Calculated properties

Crystal, Space group, Case, Method, Remark, Result
an isolated pair of neutral Pt and Au atoms, -, "lowest electronic state found, positive if the Au end is positive", scalar-relativistic r2SCAN, -, dipole moment (0.45 Å apart) -0.03 D; dipole moment (0.5 Å apart) -0.03 D; dipole moment (0.6 Å apart) -1.09 D; dipole moment (0.7 Å apart) -1.32 D; dipole moment (0.8 Å apart) -0.77 D; dipole moment (0.9 Å apart) 0.32 D
gas-phase EI fragmentation La(NH2) + e⁻ → [NH2]⁺ + La + 2e⁻, -, -, B2GP-PLYP-D3(BJ)//ωB97X-D3(BJ), not checked against measurements; spin-contaminated; an atom's spin-orbit lowering may be too small, thermochemical threshold energy at 0 K 15.17 eV
I substituting for one Si atom at a depth of 1.4 Å in Si-terminated RhSi(011) (MnP structure), -, axes b < a < c, rev-vdW-DF2, "this method missed its lab check on pure metals; metastable, as the impurity lies over 1 eV lower away from the site", "substitution energy (I taken from gaseous HI minus ½ H2, Si returned to solid Si) 2.64 eV"
the gas-phase reaction AlMe2(NHtBu) → AlMe2(NH2) + Me2C=CH2, -, -, r2SCAN-D4//PBE0-D3(BJ), not checked against measurements, activation enthalpy at 298 K (one step) 288.5 kJ/mol
"Cl/Si(100)-(2×1) (1 ML, one Cl per dimer atom)", -, "N atom (in C8H24N4Zr; bonded to 2 C and Zr; one of 3 alike) of reacted Zr(NMe2)4 (split into C6H18ClN3Zr (with Cl from the slab, with no bond to the surface) and C2H6N (on Si)), coverage 0.85 per nm²", HSE06 ΔSCF on r2SCAN+rVV10 geometries, not checked against measurements; other products may be lower, core-level N 1s binding-energy shift (relative to N bonded to 2 C and Zr in gaseous Zr(NMe2)4) 0.13 eV
intermediate formed when CuI undergoes gas-phase ligand exchange with AlH3 to yield CuH and AlH2I, -, "singlet, with both the old and the new bonds", ωB97X-D3(BJ), -, Al-I distance (bond that the reaction forms) 2.73 Å; Al-I Mayer bond order (bond that the reaction forms) 0.56
cubic diamond (carbon), -, point defect Sn_C, DD-RSH-CAM, not converged with the cell's size, emission width at 300 K (electron capture at charge +1) 0.38 eV
gaseous RhHBr2, -, -, ωB97M-V//PBE0-D3(BJ), a ground state's spin is unsure, ground-state spin multiplicity 1
"H2O impurity (one molecule, intact or as two OH) in amorphous 3:2:1 In-Ga-Zn oxide", -, "at a site beside a void where it rests at charge 0 as two hydroxyls, with O bonded to Ga at 1.85 Å, In at 2.07 Å, and O bonded to Ga at 1.98 Å, In at 2.22 Å, In at 2.53 Å, Fermi level at the conduction band minimum, against water vapour", HISS, "a learned potential made the glass; not checked against measurements, and a related check on crystals missed; without dispersion; one site in one model", formation energy (charge 0) -0.60 eV
AlN (aluminium nitride), -, "point defect Si_N, charge -1, no free-carrier scattering, 1e20 defects/cm³", HSE06 (partly with r2SCAN force constants) + T-matrix and Boltzmann transport, the same calculation in r2SCAN missed its lab check on dopants that give free carriers; the change in the bonds probably reaches beyond the atoms calculated, mean phonon-defect scattering rate from the mass change alone (2 THz) 0.032 ns⁻¹; mean phonon-defect scattering rate from the mass change alone (3 THz) 0.17 ns⁻¹; mean phonon-defect scattering rate from the mass change alone (4 THz) 0.59 ns⁻¹; mean phonon-defect scattering rate from the mass change alone (6 THz) 4.4 ns⁻¹; mean phonon-defect scattering rate from the mass change alone (8 THz) 14 ns⁻¹; mean phonon-defect scattering rate from the mass change alone (12 THz) 8.4 ns⁻¹
alpha-aluminum(III) oxide, #167, "point defect As_O, charge +5, As relaxed off the site, like an interstitial beside a vacancy, no free-carrier scattering, 1e20 defects/cm³, averaged over directions", HSE06 (partly with r2SCAN force constants) + T-matrix and Boltzmann transport, "the same calculation in r2SCAN missed its lab check on dopants that give free carriers; rough, as an atom is too loosely held to be harmonic", lattice thermal conductivity at 300 K (with only the defect's mass change) 31.4 W/(m K)
amorphous In-Zn mixed oxide with a molar In-to-Zn ratio of 2:1, -, "In atom (bonded to 6 O; 3.75 Å from the defect) at an O vacancy holding one H (charge +1; as H on metal; the missing O was bonded to 2 In and 2 Zn; nearest metals In at 2.1 Å, Zn at 2.2 Å, Zn at 2.6 Å, In at 2.6 Å and Zn at 3.3 Å)", HSE06 on r2SCAN geometries, "such values missed their lab check, which had only other elements; a learned potential made the glass", quadrupole coupling C_Q of ¹¹⁵In -242 MHz
Si2H6 on the Si-terminated C49-TiSi2(021) surface (a < c < b), -, -, detailed balance with unit sticking on optB88-vdW//rev-vdW-DF2, the same calculation in rev-vdW-DF2 missed its lab check on binding energies, log10 of the desorption rate constant in s⁻¹ (200 °C) 12.2; log10 of the desorption rate constant in s⁻¹ (300 °C) 12.8; log10 of the desorption rate constant in s⁻¹ (400 °C) 13.2
HfZrO4 (hafnium zirconate), #7, "point defect Pt_Hf, an ordered alloy, in its lowest form at each charge", hybrid DFT (HSE06), not checked against measurements, transition level above valence band (+1/0) 1.04 eV; pressure coefficient of the transition level's height above the valence band (+1/0) -6 meV/GPa; pressure coefficient of the transition level's depth below the conduction band (+1/0) 16 meV/GPa
the gas-phase reaction Si(CH3)3(N(C(CH3)(NCH(CH3)2))(CH(CH3)2)) → CH3CH(CH3)NC(CH3)NC(CH3)CH3 + SiH(CH3)3, -, -, RPBE//PBE0-D3(BJ), not checked against measurements, reaction enthalpy at 298 K 41.5 kJ/mol
bare Pt(111), -, "surface Pt atom (bonded to 9 Pt, and to O of the adsorbate; 0.1 Å above the adsorbate-free surface's top heavy atom; one of 5 alike) beside the adsorbed product of the step RuO4 → RuO3* + O*, coverage 0.94 per nm²", r2SCAN on r2SCAN+rVV10 geometries, the program warned about the relaxation's electronic state; the product may have lower forms, "Bader charge of Pt (ground state) 0.21 e; Bader charge of Pt (with the core hole, counting its charge) 0.21 e; range of the initial-state Pt 4f7/2 shifts over the like atoms (highest less lowest) 0.19 eV"
pristine Ge(100) with tilted dimers in a p(2×2) arrangement, -, "SiHCl3 adsorbed, 1.28 nm² cell, gas at 10 Pa", transition-state theory on optB88-vdW//r2SCAN+rVV10, not checked against measurements, "log10 of the equilibrium fractional coverage by the intact molecule, ignoring reactions (250 °C) -7.7"
reaction Mo(N(CH3)2)* + H* → Mo* + HN(CH3)2* on Si-terminated Mo5Si3(110), -, -, optB88-vdW//rev-vdW-DF2, this method puts whole depositions too far uphill, reaction energy (each species adsorbed separately) 1.15 eV
bare TiN(100), -, "F atom (bonded to C, and to Ti of the surface; one of 2 alike) of intact adsorbed hexafluorobutadiene, coverage 0.86 per nm²", PBEsol ΔSCF on r2SCAN+rVV10 geometries, "its lab check passed, but had no case like this; partly dissociated, with a bond stretched by over 18%; at best metastable, as a reacted form is lower", "core-level F 1s binding energy (from the Fermi level, calibrated to one measured line) 685.43 eV"
ligand-exchange pathway from NbF5 + Al(CH3)3 to Nb(CH3)F4 + Al(CH3)2F in the gas phase, -, -, ωB97X-D3(BJ), -, reaction entropy at 298 K and 1 bar 18.9 J/(mol K); zero-point contribution to the reaction enthalpy 1.4 kJ/mol
N segregated to the (21-31) twin boundary in hexagonal close-packed Ru, -, "interstitial, 1.07 solute atoms per nm²", PBEsol + Landauer transport, the same calculation in r2SCAN missed its lab check on pure metals' clean boundaries; may not be converged, specific resistance added to the clean boundary's 0.041 fΩ m²; specific resistance 0.808 fΩ m²; mean electron reflection probability 55.0 %; Landauer conductance per area 0.6801 ×10¹⁵ S/m²
InGaZnO4 (indium gallium zinc oxide), #10, "point defect Ta_Ga, with its cations ordered, in its lowest form at each charge", DD-r2SCAN, not checked against measurements, "lowest principal value of the elastic dipole (positive if it expands the crystal) (charge +2, Fermi level at the valence band top) 6.8 eV; middle principal value of the elastic dipole (positive if it expands the crystal) (charge +2, Fermi level at the valence band top) 9.6 eV; highest principal value of the elastic dipole (positive if it expands the crystal) (charge +2, Fermi level at the valence band top) 20.7 eV"
"W (110), bare", -, "isopropoxodimethylaluminium adsorbed on a full inhibitor layer of (dimethylamino)trimethylsilane (bound by SiMe3(NMe2) → SiC5H14N* + ½ H2; 2.0 per nm²), less one molecule per cell,, 1.48 nm² cell, gas at 10 Pa", transition-state theory on rev-vdW-DF2//r2SCAN+rVV10, not checked against measurements; with estimated vibrations, "log10 of the equilibrium fractional coverage by the intact molecule, ignoring reactions (250 °C) 0.0"
gaseous [Zr(OEt)4]2, -, -, PBE0-D3(BJ), -, dipole moment 0.09 D; HOMO energy -7.24 eV; calculated HOMO-LUMO gap 7.00 eV; zero-point energy 1476.6 kJ/mol; standard entropy at 298 K 999 J/(mol K); harmonic wavenumber of the strongest infrared band 1205 cm-1
"SiCl4 at the OH-terminated 4H-SiC(0001) surface, one OH per topmost Si", -, "coverage 1.02 per nm², intact", r2SCAN+rVV10, an idealized termination, shortest nonbonded distance from adsorbate Cl to surface H 2.67 Å; largest change in Si-Cl bond length on adsorption 0.002 Å
RhO(hexafluoroacetylacetonate) adsorbed on Rh(111), -, hfac: hexafluoroacetylacetonate, rev-vdW-DF2, -, longest C-F bond length within the adsorbate 1.36 Å
2H-MoS2 (P63/mmc) with As on 1% of the S sites (3.7×10²⁰ cm⁻³), -, "bulk layered crystal, periodic array of neutral dopants, at the undoped r2SCAN+rVV10 lattice, no spin-orbit coupling", TASK on r2SCAN+rVV10 geometries, the same calculation in HSE06 missed its lab check; the band edge that is followed isn't the host's outermost in this method, calculated change in the band gap on doping (between the host-like band edges) -0.035 eV
clean Si0.75Ge0.25(001)-2×1, -, "band of the rock of SiH2 bonded to two Si (mixed with the wag of H bonded to two Si; motion of the slab's own bonds; the higher in wavenumber of 2 such; one mode per cell) at the reacting site after the step Si2H6(g) → Si2H5* + H* (at the two atoms of one dimer (bare Si and bare Si)), 2.4 nm² cell", rev-vdW-DF2, the product may have lower forms, harmonic wavenumber 474 cm-1
amorphous In-Ga-Zn oxide (In:Ga:Zn = 1:1:4), -, "Zn atom (bonded to 5 O; 2.68 Å from the defect) at interstitial H (charge +1; as a hydroxyl; nearest metals Zn at 2.4 Å, Ga at 2.5 Å, Zn at 2.7 Å, Zn at 2.7 Å and Zn at 2.7 Å)", LAK on r2SCAN geometries, such values missed their lab check; a learned potential made the glass; includes a lasting rearrangement of the glass, quadrupole coupling C_Q of ⁶⁷Zn -19.0 MHz
homogeneous gas reaction MoOCl4 + BCl3 → Mo(BCl2O)Cl5 (addition route), -, -, ωB97X-D3(BJ), -, Hirshfeld charge on the Mo in the first reactant 0.82 e; B-Cl distance (reacting bond in the second reactant) 1.74 Å; B-Cl Mayer bond order (reacting bond in the second reactant) 1.33; Hirshfeld charge on the B in the second reactant 0.16 e
gas-phase dissociative ionization e⁻ + Mo(NtBu)(NH2)2 → Mo(NtBu)(NH2)⁺ + NH2 + 2 e⁻, -, -, r2SCAN-D4//ωB97X-D3(BJ), not checked against measurements; a ground state's spin is unsure, thermochemical threshold energy at 0 K 9.68 eV
amorphous ZrO2, -, "reaction Zr-O + H2 → Zr-H + H-O of one molecule with one Zr-O bond, at one 2.01 Å bond picked for a low transition state, with the attacked Zr bonded to 7 O, and the leaving O to 2 Zr at an angle of 150° to the bond, with the molecule beside it, before it reacts", r2SCAN+rVV10, a learned potential made the glass, distance from the attacked Zr to the leaving O 2.01 Å; distance from the attacked Zr to the molecule's attacking H 3.82 Å; distance from the molecule's attacking H to the transferred H 0.74 Å; distance from the leaving O to the transferred H 2.09 Å